With r²SCAN, we obtain for PtGaGe (F-43m) (remark: metallic, and in good metals electrons carry most of the heat) an electronic thermal conductivity by Wiedemann Franz at 300 K of 50 W/(m K), a bulk over shear modulus of 5.55, a longitudinal sound speed of 3.95 km/s, a transverse sound speed of 1.51 km/s, a mean sound speed of 1.71 km/s, a Debye temperature of 195 K and a minimum lattice thermal conductivity of 0.57 W/(m K).
With r²SCAN, we obtain for ScRuZn2 (I4/mmm) (remark: metallic, and in good metals electrons carry most of the heat) an electronic thermal conductivity by Wiedemann Franz at 300 K of 48 W/(m K), a bulk over shear modulus of 2.79, a longitudinal sound speed of 5.13 km/s, a transverse sound speed of 2.53 km/s, a mean sound speed of 2.84 km/s, a Debye temperature of 343 K and a minimum lattice thermal conductivity of 0.93 W/(m K).